- CdSe [Fm-3m], -1.2% biaxial strain in the (110) plane: DFT (PBEsol) (remark: without LO-TO splitting) top optical phonon 118 cm-1; vs lab value: unstrained CdSe (phase not stated): zone-centre TO phonon 171 cm⁻¹ (77 K, A1, Raman scattering)